With HSE06 hybrid DFT, we obtain for a nitrogen dopant on a phosphorus site complexed with a gallium vacancy in 3C-GaP (charge -2, spin 1/2, about C1 symmetry, nucleus: P with 4 Ga at 2.36 to 2.41 Å, 7.45 Å from the atom with the most spin) (remark: the isotropic part lacks core polarization) a principal ³¹P hyperfine value (smallest in size) of 17.9 MHz, a principal ³¹P hyperfine value (middle in size) of 18.6 MHz and a principal ³¹P hyperfine value (largest in size) of 55.1 MHz.
With HSE06 hybrid DFT, we obtain for a carbon dopant on a phosphorus site complexed with a cadmium dopant on an indium site in zinc-blende InP (charge -1, spin 1/2, about C3v symmetry, nucleus: P with 4 In at 2.55 to 2.61 Å, 3.93 Å from the atom with the most spin, mean of 3 alike) (remark: the isotropic part lacks core polarization) a principal ³¹P hyperfine value (smallest in size) of 27.3 MHz, a principal ³¹P hyperfine value (middle in size) of 27.8 MHz and a principal ³¹P hyperfine value (largest in size) of 72.2 MHz.